Calculated properties

* rhombohedral Sc-Hf-Cu compound Sc3HfCu8 (space group R3m): PET-OMat-S (machine-learned potential) bulk modulus B0 108 GPa